Simulation summary

1. gallium zinc oxide (amorphous, 1 Ga per 2 Zn), O atom (bonded to 1 Ga and 3 Zn; 3.12 Å from the defect) at an O vacancy with one H 4.0 Å away (charge -1; as H on metal; the missing O was bonded to 1 Ga and 2 Zn; the metals nearest to the vacant site are Zn at 1.4 Å, Zn at 1.7 Å, Ga at 2.1 Å, Ga at 3.1 Å and Zn at 3.2 Å): LAK on r2SCAN geometries (remark: such values missed their lab check; a learned potential made the glass; metals trap two of the electrons, and in HSE06 such forms are almost never as stable as charge +1) quadrupole coupling C_Q of ¹⁷O -2.60 MHz
2. HfO2 (space group Pca21), La on Hf's site, charge 0, spin 1/2, about C1 symmetry, nucleus: Hf with 7 O at 2.04 to 2.25 Å, 3.13 Å from the atom with the most spin: DD-PBE0 on HSE06 geometries (remark: a lower, rearranged state exists; the electron may be partly the host's own) net spin on the atom (in its Voronoi cell) -0.005 electrons
3. CH3OH(ads) → CH2OH(ads) + H(ads) on Ru(10-15) at a C2H5 precoverage of 5.9 nm⁻², in-plane cell area 1.35 nm²: harmonic transition-state theory on r2SCAN+rVV10//rev-vdW-DF2 (remark: the same calculation in rev-vdW-DF2 missed its lab check on clean surfaces' barriers; the layer has a lower arrangement that the search missed; the barrier may be too high, as the path starts above the reactants' lowest state; the layer rearranges into a higher form than its reference, and a lower one may exist; the search may have missed a lower arrangement of the layer) log10 of the forward rate constant in s⁻¹ (200 °C) 2.2, log10 of the forward rate constant in s⁻¹ (300 °C) 4.0, log10 of the forward rate constant in s⁻¹ (400 °C) 5.2, log10 of the reaction probability per collision from the gas (300 °C, if the layer doesn't block it) -7.0
4. orthorhombic molybdenum hemicarbide (Mo2C) (space group Pbcn), isotypic with ζ-Fe2N, a < c < b, shear on (010) toward [100], fully relaxed except for the applied shear: RPBE true shear stress (at 1.4% shear strain) 2.51 GPa, true shear stress (at 3.5% shear strain) 6.20 GPa, true shear stress (at 7% shear strain) 12.0 GPa, true shear stress (at 10.5% shear strain) 17.1 GPa, true shear stress (at 14% shear strain) 21.0 GPa